With PET-MAD-S 1.6 (machine-learned potential), we obtain for Mg3BN3 [P63/mmc] (+0.75% biaxial strain in the (0001) plane) a lowest optical phonon frequency at Γ (imaginary shown as negative) of 56.43 cm⁻¹.